ωB97X-D3(BJ) run on gaseous C3F6, name: hexafluoropropene finished: least positive Hirshfeld partial charge among the fluorine atoms = -0.07 e, most positive F net atomic charge by Hirshfeld partitioning = -0.03 e, least positive Hirshfeld partial charge among the carbon atoms = -0.03 e, most positive C net atomic charge by Hirshfeld partitioning = 0.21 e
ωB97X-D3(BJ) run on gaseous CH2FCF2, name: 1,1,2-trifluoroethyl radical finished: least positive Hirshfeld partial charge among the fluorine atoms = -0.12 e, most positive F net atomic charge by Hirshfeld partitioning = -0.06 e, partial charge (Hirshfeld) of the C not bound to any H = 0.11 e, q_Hirshfeld(CH2 group) = 0.14 e, lowest spin population on an individual fluorine atom from Hirshfeld analysis = 0.05, maximum Hirshfeld spin population on a single F atom = 0.11
ωB97X-D3(BJ) run on gaseous C5F10O⁺, doublet, cation of: perfluoro(3-methyl-2-butanone) finished: least positive Hirshfeld partial charge among the fluorine atoms = -0.05 e, most positive F net atomic charge by Hirshfeld partitioning = 0.02 e, least positive Hirshfeld partial charge among the carbon atoms = 0.08 e, most positive C net atomic charge by Hirshfeld partitioning = 0.33 e, charge on the O atom from Hirshfeld population analysis (HPA) = 0.07 e, lowest spin population on an individual fluorine atom from Hirshfeld analysis = 0.00
ωB97X-D3(BJ) run on gaseous C2F5Cl⁻, doublet, much stretched, anion of: chloropentafluoroethane finished: least positive Hirshfeld partial charge among the fluorine atoms = -0.13 e, most positive F net atomic charge by Hirshfeld partitioning = -0.09 e, least positive Hirshfeld partial charge among the carbon atoms = 0.00 e, most positive C net atomic charge by Hirshfeld partitioning = 0.16 e, charge on the Cl atom from Hirshfeld population analysis (HPA) = -0.64 e, lowest spin population on an individual fluorine atom from Hirshfeld analysis = 0.00
ωB97X-D3(BJ) run on gaseous c-C4F6⁺, doublet, cation of: hexafluorocyclobutene finished: least positive Hirshfeld partial charge among the fluorine atoms = 0.00 e, most positive F net atomic charge by Hirshfeld partitioning = 0.12 e, least positive Hirshfeld partial charge among the carbon atoms = 0.17 e, most positive C net atomic charge by Hirshfeld partitioning = 0.22 e, lowest spin population on an individual fluorine atom from Hirshfeld analysis = 0.02, maximum Hirshfeld spin population on a single F atom = 0.12
ωB97X-D3(BJ) run on gaseous CF3CH=CF2⁺, doublet, cation of: 1,1,3,3,3-pentafluoropropene finished: least positive Hirshfeld partial charge among the fluorine atoms = -0.03 e, most positive F net atomic charge by Hirshfeld partitioning = 0.10 e, lowest Hirshfeld charge on any C atom not bonded to H = 0.25 e, most positive charge from Hirshfeld population analysis among carbon atoms carrying no hydrogen = 0.36 e, q_Hirshfeld(CH group) = 0.24 e, lowest spin population on an individual fluorine atom from Hirshfeld analysis = 0.00
ωB97X-D3(BJ) run on gaseous CF3CHFCF3⁻, doublet, much stretched, anion of: 1,1,1,2,3,3,3-heptafluoropropane finished: least positive Hirshfeld partial charge among the fluorine atoms = -0.49 e, most positive F net atomic charge by Hirshfeld partitioning = -0.10 e, lowest spin population on an individual fluorine atom from Hirshfeld analysis = 0.01, maximum Hirshfeld spin population on a single F atom = 0.30